Crystal, System, Theory, Remark, Result
amorphous In-Zn mixed oxide with a molar In-to-Zn ratio of 1:3, "In atom (bonded to 5 O; 2.48 Å from the defect) at interstitial H (charge -1; as a hydroxyl; nearest metals In at 2.4 Å, In at 2.5 Å, Zn at 2.6 Å, Zn at 2.8 Å and In at 3.0 Å)", LAK on r2SCAN geometries, "such values missed their lab check, which had only other elements; a learned potential made the glass; it may ionize in a larger cell; metals trap two of the electrons, and in HSE06 such forms are almost never as stable as charge +1", indium-115 quadrupolar coupling C_Q 147 MHz
amorphous In-Ga mixed oxide with a molar In-to-Ga ratio of 1:1, "In atom (bonded to 5 O; to 6 O without the defect; 3.99 Å from the defect) at interstitial H (charge -1; as a hydroxyl; nearest metals Ga at 2.6 Å, In at 2.6 Å, In at 2.6 Å, Ga at 3.1 Å and In at 3.2 Å)", r²SCAN, "such values missed their lab check, which had only other elements; a learned potential made the glass; it may ionize in a larger cell; metals trap two of the electrons, and in HSE06 such forms are almost never as stable as charge +1; includes a lasting rearrangement of the glass", indium-115 quadrupolar coupling C_Q 292 MHz; asymmetry ηQ of the quadrupole coupling tensor 0.56
amorphous 3:1:1 indium-gallium-zinc oxide, "In atom (neighbours O at 2.14, 2.15, 2.20, 2.20 and 2.31 Å; H at 1.89 Å; nearest metal Zn at 3.05 Å; 1.89 Å from the defect) at interstitial H (charge -1; as H on metal; nearest metals In at 1.9 Å, In at 2.2 Å, Ga at 2.8 Å, Zn at 2.9 Å and In at 2.9 Å)", r²SCAN, "such values missed their lab check, which had only other elements; a learned potential made the glass; usually not the lowest form at this charge", indium-115 quadrupolar coupling C_Q 215 MHz; asymmetry ηQ of the quadrupole coupling tensor 0.64
amorphous 1:3:2 indium-gallium-zinc oxide, "In atom (bonded to 5 O at 2.05 to 2.34 Å), melt-quench model no. 6, without defects", LAK on r2SCAN geometries, "such values missed their lab check, which had only other elements; a learned potential made the glass", indium-115 quadrupolar coupling C_Q -247 MHz
amorphous In-Ga oxide (In:Ga = 1:2), "In atom (bonded to 5 O at 2.09 to 2.29 Å), defect-free, quenched sample 4", LAK on r2SCAN geometries, "such values missed their lab check, which had only other elements; a learned potential made the glass", indium-115 quadrupolar coupling C_Q -251 MHz
amorphous 4:1:1 indium-gallium-zinc oxide, "In atom (bonded to 5 O; 2.65 Å from the defect) at an O vacancy (charge 0; the missing O was bonded to 4 In; nearest metals In at 2.0 Å, In at 2.1 Å, In at 2.5 Å, In at 2.7 Å and Ga at 3.4 Å)", r²SCAN, "such values missed their lab check, which had only other elements; a learned potential made the glass", indium-115 quadrupolar coupling C_Q -202 MHz; asymmetry ηQ of the quadrupole coupling tensor 0.75
non-crystalline In2O3, "In atom (bonded to 5 O; to 6 O without the defect; 2.46 Å from the defect) at an O vacancy holding one H (charge +1; as H on metal; the missing O was bonded to 4 In; nearest metals In at 2.3 Å, In at 2.4 Å, In at 2.5 Å, In at 2.5 Å and In at 3.0 Å)", LAK on r2SCAN geometries, "such values missed their lab check, which had only other elements; a learned potential made the glass; the sign means little, as η is near 1", indium-115 quadrupolar coupling C_Q -264 MHz
amorphous InGaZnO4 generated with a cooling rate of 270 K/ps, "In atom (bonded to 6 O; 3.85 Å from the defect) at an O vacancy with one H 4.6 Å away (charge +1; as H on metal; the missing O was bonded to 1 In and 3 Zn; the metals nearest to the vacant site are Zn at 1.9 Å, Zn at 2.3 Å, In at 2.6 Å, Zn at 2.9 Å and Ga at 3.2 Å)", r²SCAN, "such values missed their lab check, which had only other elements; a learned potential made the glass; includes a lasting rearrangement of the glass", indium-115 quadrupolar coupling C_Q 253 MHz; asymmetry ηQ of the quadrupole coupling tensor 0.46
amorphous In-Ga mixed oxide with a molar In-to-Ga ratio of 1:5, "In atom (with a share of the trapped electrons; neighbours O at 2.15, 2.17 and 2.23 Å; nearest metal In at 2.86 Å; 3.82 Å from the defect) at interstitial H (charge -1; as a hydroxyl; nearest metals Ga at 2.5 Å, Ga at 2.6 Å, Ga at 2.8 Å, Ga at 3.0 Å and Ga at 3.2 Å)", LAK on r2SCAN geometries, "such values missed their lab check, which had only other elements; a learned potential made the glass; metals trap two of the electrons, and in HSE06 such forms are almost never as stable as charge +1; includes a lasting rearrangement of the glass", indium-115 quadrupolar coupling C_Q -304 MHz; asymmetry ηQ of the quadrupole coupling tensor 0.79
amorphous In-Ga mixed oxide with a molar In-to-Ga ratio of 2:1, "In atom (bonded to 6 O; 2.78 Å from the defect) at interstitial H (charge +1; as a hydroxyl; nearest metals In at 2.6 Å, In at 2.8 Å, In at 2.8 Å, Ga at 3.3 Å and In at 3.6 Å)", HSE06 on r2SCAN geometries, "such values missed their lab check, which had only other elements; a learned potential made the glass; the sign means little, as η is near 1", indium-115 quadrupolar coupling C_Q -252 MHz
amorphous In-Zn oxide (In:Zn = 1:1), "In atom (bonded to 6 O; 2.30 Å from the defect) at an O vacancy with one H 4.2 Å away (charge +1; as H on metal; the missing O was bonded to 3 In and 1 Zn; the metals nearest to the vacant site are In at 2.0 Å, In at 2.3 Å, In at 2.5 Å, Zn at 2.6 Å and Zn at 2.6 Å)", HSE06 on r2SCAN geometries, "such values missed their lab check, which had only other elements; a learned potential made the glass; the sign means little, as η is near 1", indium-115 quadrupolar coupling C_Q 159 MHz
amorphous In-Zn oxide (In:Zn = 5:1), "In atom (bonded to 5 O; 3.29 Å from the defect) at interstitial H (charge -1; as a hydroxyl; nearest metals In at 2.6 Å, In at 2.6 Å, In at 2.7 Å, Zn at 2.9 Å and In at 2.9 Å)", LAK on r2SCAN geometries, "such values missed their lab check, which had only other elements; a learned potential made the glass; it may ionize in a larger cell; metals trap two of the electrons, and in HSE06 such forms are almost never as stable as charge +1; includes a lasting rearrangement of the glass", indium-115 quadrupolar coupling C_Q -179 MHz
amorphous In-Zn mixed oxide with a molar In-to-Zn ratio of 2:1, "In atom (bonded to 5 O; to 6 O without the defect; 2.71 Å from the defect) at an O vacancy with one H 2.8 Å away (charge -1; as H on metal; the missing O was bonded to 3 In; the metals nearest to the vacant site are In at 1.4 Å, Zn at 2.0 Å, Zn at 2.4 Å, In at 2.5 Å and Zn at 3.2 Å)", LAK on r2SCAN geometries, "such values missed their lab check, which had only other elements; a learned potential made the glass; the structure isn't a minimum in HSE06; it may ionize in a larger cell; metals trap two of the electrons, and in HSE06 such forms are almost never as stable as charge +1; the sign means little, as η is near 1", indium-115 quadrupolar coupling C_Q -228 MHz
amorphous In-Ga-Zn oxide (In:Ga:Zn = 10:1:1), "In atom (with a share of the trapped electrons; neighbours O at 2.09, 2.20, 2.31 and 2.32 Å; nearest metal In at 2.89 Å; 2.71 Å from the defect) at interstitial H (charge -1; as a hydroxyl; nearest metals Ga at 2.5 Å, In at 2.7 Å, In at 2.9 Å, In at 2.9 Å and In at 2.9 Å)", HSE06 on r2SCAN geometries, "such values missed their lab check, which had only other elements; a learned potential made the glass; metals trap two of the electrons, and in HSE06 such forms are almost never as stable as charge +1", indium-115 quadrupolar coupling C_Q -406 MHz; asymmetry ηQ of the quadrupole coupling tensor 0.19
amorphous In-Ga mixed oxide with a molar In-to-Ga ratio of 3:1, "In atom (bonded to 6 O; 3.43 Å from the defect) at an O vacancy holding one H (charge +1; as H on metal; the missing O was bonded to 3 In and 1 Ga; nearest metals Ga at 1.8 Å, In at 2.2 Å, In at 2.3 Å, In at 2.8 Å and Ga at 3.4 Å)", LAK on r2SCAN geometries, "such values missed their lab check, which had only other elements; a learned potential made the glass; the sign means little, as η is near 1", indium-115 quadrupolar coupling C_Q -186 MHz
amorphous In-Zn mixed oxide with a molar In-to-Zn ratio of 1:5, "In atom (with a share of the trapped electrons; neighbours O at 2.11, 2.15 and 2.17 Å; nearest metal Zn at 2.52 Å; 1.65 Å from the defect) at an O vacancy with one H 3.5 Å away (charge -1; as H on metal; the missing O was bonded to 1 In and 3 Zn; the metals nearest to the vacant site are In at 1.6 Å, Zn at 1.9 Å, Zn at 2.6 Å, Zn at 2.6 Å and Zn at 3.0 Å)", r²SCAN, "such values missed their lab check, which had only other elements; a learned potential made the glass; metals trap two of the electrons, and in HSE06 such forms are almost never as stable as charge +1; includes a lasting rearrangement of the glass", indium-115 quadrupolar coupling C_Q -454 MHz; asymmetry ηQ of the quadrupole coupling tensor 0.34